Computed values

Within r2SCAN+rVV10, the Ti (10-10) [P63/mmc]/NaI (100) [Fm-3m] interface is found to have a shortest distance across the interface of 2.88 Å and an interface dipole Δ of 1.20 eV. the WC (10-10) [P-6m2]/C (100) [Fd-3m] interface was studied in r2SCAN+rVV10, where its shortest distance across the interface equals 1.42 Å. Within r2SCAN+rVV10, the C (110) [Fd-3m]/BiGaO3 (001) [Pcca] interface, lattice match 2 is found to have a shortest distance across the interface of 1.39 Å. Within r2SCAN+rVV10, the TaTe2 (20-1) [C2/m]/SnS2 (0001) [P-3m1] interface is found to have a shortest distance across the interface of 3.72 Å and an interface dipole Δ of -0.322 eV. the Ti (10-10) [P63/mmc]/SrS (100) [Fm-3m] interface was studied in r2SCAN+rVV10, where its shortest distance across the interface equals 2.63 Å and its interface dipole Δ equals 2.16 eV. the Ti (0001) [P63/mmc]/Bi2TeO6 (111) [Cmce] interface was studied in r2SCAN+rVV10, where its shortest distance across the interface equals 1.86 Å and its interface dipole Δ equals 0.440 eV. Within r2SCAN+rVV10, the Nb4O5 (100) [P42/nmc]/NaCl (100) [Fm-3m] interface, lattice match 2 is found to have a shortest distance across the interface of 2.28 Å and an interface dipole Δ of 0.494 eV. Within r2SCAN+rVV10, the KZnF3 (100) [Pm-3m]/SrZrO3 (100) [Pm-3m] interface is found to have a shortest distance across the interface of 1.89 Å and an interface dipole Δ of 0.914 eV.